Calculated properties

PBEsol ΔSCF on r2SCAN geometries run on AlN, substitutional O impurity at the N site paired with a substitutional Sc impurity at the Al site, charge +1, atom: N with 3 Al at 1.87 to 1.88 Å and 1 Sc at 2.02 Å, 2.0 Å from the defect (remark: such values missed their lab check) finished: N 1s core-level shift (CLS) referenced to the ideal bulk crystal = 0.18 eV